Simulation summary

## a-HfO2 functionalized with OH at 6.7 groups/nm², F atom (bonded to Ti; accepting an H bond from O; one of 3 alike) of intact adsorbed TiF4, coverage 0.84 per nm²
r2SCAN ΔSCF on r2SCAN+rVV10 geometries results
remark: its lab check passed, but had no case like this; one small patch, and a learned potential made the glass; partly dissociated, with a bond stretched by over 18%; a bond of the surface opens
E_B(F 1s) (adsorbate-free surface E_vac = 0, calibrated to one experimental line): 689.46 eV